Calculated properties

Q: What does GW (G0W0@PBE) give for CdI2-type MgI2 (P-3m1, #164) (under biaxial strain of +2.4% in the (0001) plane, other dimensions fixed)?
A: The calculated band gap is 4.95 eV.

Task: estimate the DFT (PBE) result for wurtzite BP.
Answer: calculated band gap 1.06 eV
As measured, BP (F-43m) has a band gap of 2.1 eV.

Q: What does DFT (PBEsol) give for Cs2Cu2TiSe4 (P42/mcm, #132) (-2% (001) biaxial strain)?
A: The calculated band gap is 1.19 eV.

Task: estimate the HSE06 hybrid DFT result for Ir2ClBr5 (Amm2).
Answer: calculated band gap 2.50 eV

Task: estimate the HSE06@PBE result for zinc-blende GaAs (F-43m, #216) (under biaxial strain of +2% in the (110) plane, other dimensions fixed).
Answer: calculated band gap 0.81 eV
Experimentally, unstrained GaAs (zincblende, F-43m) has a band gap of 1.4 eV.

Task: estimate the MS2 result for Si3GeSn2 (Imm2, #44).
Answer: calculated band gap 0.63 eV

Q: What does DFT (PBEsol) give for orthorhombic TaNi3 (uniaxial strain ∥ [001]: +1.5%)?
A: The calculated band gap is 0.00 eV.

Task: estimate the HSE06@PBE result for LiBiZr2S6 (Pmm2, #25).
Answer: calculated band gap 2.17 eV

Task: estimate the optB88-vdW result for Pb4S3Se (R-3m, #166).
Answer: calculated band gap 0.63 eV

Q: What does RPBE give for Ba2TiHfO6 (P4/mmm, #123) (external pressure of 4 GPa)?
A: The calculated band gap is 1.84 eV.
Measurements on BaHf0.5Ti0.5O3 (alloy, amorphous) find an optical gap of 4.6 eV (film, direct allowed transition fit, spectroscopic ellipsometry).

Task: estimate the GW (G0W0@PBEsol) result for ZrSiC2 (R3m) (+4.5% biaxial strain in the (0001) plane).
Answer: calculated band gap 1.65 eV

Task: estimate the PBE0 result for Al4PAs2Sb (Cm, #8).
Answer: calculated band gap 2.23 eV

Task: estimate the HSE06 hybrid DFT result for Sr3VMnO8 (R3m, #160).
Answer: calculated band gap 3.44 eV

Q: What does DFT (PBEsol) give for Au2CuIn3Sn6 (P3m1, #156) (-0.8% (0001) biaxial strain)?
A: The calculated band gap is 0.00 eV.

Task: estimate the r2SCAN0 result for PbHg5S3Se3 (Cm, #8).
Answer: calculated band gap 1.31 eV

Q: What does MS2 give for MoPF (P-6m2, #187)?
A: The calculated band gap is 0.00 eV.